DFT results

a-InGaZnO4 model prepared by cooling at 3 K/ps, In atom (bonded to 6 O; 3.96 Å from the defect) at an O vacancy (charge +2; the missing O was bonded to 2 Ga and 2 Zn; nearest metals Ga at 2.1 Å, Zn at 2.2 Å, Zn at 2.3 Å, Ga at 2.3 Å and In at 3.4 Å)
functional: LAK on r²SCAN geometries
remark: such values missed their lab check, which had only other elements; a learned potential made the glass; the sign means little, as η is near 1
¹¹⁵In quadrupolar coupling constant C_Q: 160 MHz